DFT results

With r2SCAN ΔSCF on r2SCAN+rVV10 geometries, we obtain for a surface Ga atom (bonded to 3 As, and to N of the adsorbate; 0.1 Å below the adsorbate-free surface's top heavy atom; one of 2 alike) beside the adsorbed product of the step Hf(NMe2)4 → Hf(NMe2)3* + NMe2* on pristine GaAs(110) (adsorbed at an areal density of 0.74/nm²) (remark: its lab check passed, but had no case like this; the product may have lower forms) a Ga 2p3/2 BE shift from the substrate signal of -0.22 eV, a Ga 2p3/2 CLS in the initial-state approximation, relative to the substrate peak of -0.55 eV and a final-state relaxation term in BE(Ga 2p3/2) − BE(substrate Ga 2p3/2) of 0.33 eV.